At the DFT-r2SCAN level, the (110) surface of Ti2TaBi [P4/mmm] (7.4 Å film) shows a surface energy per unit area of 1.3 J/m2.